Computed values

Task: estimate the r2SCAN meta-GGA result for monoclinic Ta<sub>5</sub>NbIr<sub>4</sub>Pt<sub>2</sub>Al<sub>4</sub>Sb<sub>2</sub> [C2].
Answer: volume 19 Å3/atom

Q: What does r2SCAN meta-GGA give for tetragonal BiMgSbO<sub>6</sub> [P4<sub>2</sub>nm]?
A: The calculated band gap is 0.8 eV.

Task: estimate the r2SCAN+rVV10 result for the (102) surface of tetragonal NiRhAl<sub>2</sub> [P4/mmm] (no spin).
Answer: surface energy σ 2.1 J m⁻²

Task: estimate the r2SCAN meta-GGA result for monoclinic Lu<sub>8</sub>Sc<sub>8</sub>Pd<sub>8</sub>H [C2/m] (no spin).
Answer: formation energy per atom -0.7 eV per atom